Simulation summary

| Formula | Space group | Functional | Result |
|---|---|---|---|
| tetragonal Ca2Ag4ZnAl3 | P-4m2, #115 | r2SCAN | number of electrons in occupied 4d states per Ag atom 9.8; Ag 4d-band center vs. EF (occupied states) -5.52 eV; number of electrons in occupied 3d states per Zn atom 10; Zn 3d-band center vs. EF (occupied states) -7.49 eV; number of electrons in occupied 3p states per Al atom 2.8; Al 3p-band center vs. EF (occupied states) -2.42 eV |
| SrV2O(PO4)2 | Pnma | r²SCAN+U | number of electrons in occupied 3d states per V atom 3.1; vanadium 3d band centre (filled states only, valence band top at zero) -2.58 eV; number of electrons in occupied 3p states per P atom 1.0; phosphorus 3p band centre (filled states only, valence band top at zero) -7.26 eV; number of electrons in occupied 2p states per O atom 5.1; oxygen 2p band centre (filled states only, valence band top at zero) -4.90 eV |
| tetragonal Cr3Pd12Zn | P4/mmm, #123 | r2SCAN | number of electrons in occupied 3d states per Cr atom 4.8; Cr 3d-band center vs. EF (occupied states) -1.85 eV; number of electrons in occupied 4d states per Pd atom 9.3; Pd 4d-band center vs. EF (occupied states) -2.77 eV; number of electrons in occupied 3d states per Zn atom 10; Zn 3d-band center vs. EF (occupied states) -6.99 eV |
| tetragonal FePt4Cu3 | P4/mmm, #123 | r2SCAN | number of electrons in occupied 3d states per Fe atom 6.4; Fe 3d-band center vs. EF (occupied states) -3.97 eV; number of electrons in occupied 5d states per Pt atom 9.1; Pt 5d-band center vs. EF (occupied states) -3.26 eV; number of electrons in occupied 3d states per Cu atom 9.7; Cu 3d-band center vs. EF (occupied states) -2.39 eV |
| KZrSnF7 | Pmna | r2SCAN | number of electrons in occupied 3p states per K atom 6.0; potassium 3p band centre (filled states only, valence band top at zero) -11.84 eV; number of electrons in occupied 4d states per Zr atom 1.5; zirconium 4d band centre (filled states only, valence band top at zero) -5.33 eV; number of electrons in occupied 5s states per Sn atom 1.7; tin 5s band centre (filled states only, valence band top at zero) -3.12 eV |
| Ba3Mg2Ag2Au4 | P-3m1 | r2SCAN | number of electrons in occupied 5p states per Ba atom 6.0; Ba 5p-band center vs. EF (occupied states) -14.06 eV; number of electrons in occupied 4d states per Ag atom 9.9; Ag 4d-band center vs. EF (occupied states) -4.95 eV; number of electrons in occupied 5d states per Au atom 9.9; Au 5d-band center vs. EF (occupied states) -4.67 eV |
| monoclinic LiTlYBr5 | C2/c, #15 | r²SCAN+rVV10 | number of electrons in occupied 6s states per Tl atom 2.0; thallium 6s band centre (filled states only, valence band top at zero) -3.18 eV; number of electrons in occupied 6p states per Tl atom 0.7; number of electrons in occupied 4d states per Y atom 1.6; number of electrons in occupied 4p states per Br atom 5.5; bromine 4p band centre (filled states only, valence band top at zero) -1.54 eV |
| LaPaSe4 | P4/mmm | r²SCAN+rVV10 | number of electrons in occupied 4p states per Se atom 4.4; selenium 4p band centre (filled states only, valence band top at zero) -2.83 eV |